First-principles data

compound	functional	remark	result
Ti₃SiC₂(0001) with a MoGe₂(001) overlayer	r2SCAN+rVV10	-	work of separation 3.85 J/m²; shortest distance across 2.51 Å; contact potential -0.55 eV
Ti₃Pt on a-ZrO₂	r²SCAN	a learned potential made the glass	work function of the parted electrode 3.596 eV; unrelaxed work of separation 3.928 J/m²
junction between KNbₓSb₁₋ₓO₃ (x = 0.25) and NaTaO₃, strained to NaTaO₃ (001)	a dielectric-dependent hybrid + spin-orbit coupling	-	hole barrier from the first layer into the second -0.281 eV; calculated first layer's gap 3.793 eV; calculated second layer's gap 4.481 eV
hexagonal MoS₂(0001) with a Co₂AlSi₂(112̄0) overlayer	r2SCAN+rVV10	-	shortest distance across 2.17 Å; interface dipole 0.18 eV
Ca5Au2 on O-terminated diamond(110)	r2SCAN with HSE06 band edges	this method failed its lab check	electron barrier 1.58 eV; hole barrier 3.72 eV
CdTe(100)/AgI(100) heterointerface, lattice match 2	r2SCAN+rVV10 with HSE06 band edges	not checked against measurements	valence offset (film less substrate) -0.06 eV; conduction offset (film less substrate) -1.05 eV
Ge(110) with a Ru₅Si₃(110) overlayer	r2SCAN+rVV10	this method failed a lab check: work of separation	work of separation 3.28 J/m²
W(110) on NiGe(111) (MnP structure)	r2SCAN+rVV10	-	work of separation 4.16 J/m²; work of adhesion (at most twice the metal's surface energy) 4.16 J/m²; contact angle 86 degrees; spacing 1.97 Å
F-43m SiC(110) on P-3m1 TiS2(0001)	r2SCAN+rVV10 with HSE06 band edges	-	valence offset (film less substrate) -0.48 eV; conduction offset (film less substrate) 1.13 eV
crystalline TiC on a-HfSiO₄, with 4.5 O/nm² at the interface	r2SCAN with HSE06 band edges	a learned potential made the glass; doubtful	hole barrier 4.654 eV
Sc(0001) coating on anti-CdI2-type Nb₂C(011̄1)	r2SCAN+rVV10	-	work of separation 3.57 J/m²; work of adhesion (at most twice the metal's surface energy) 3.00 J/m²; contact angle 0 degrees; spacing 2.30 Å
I-doped Au	r²SCAN	-	slope of the stacking-fault energy -7.336 mJ/m² per at.%; stacking-fault energy of the pure metal 32.428 mJ/m²; volume added per dissolved atom 14.372 Å³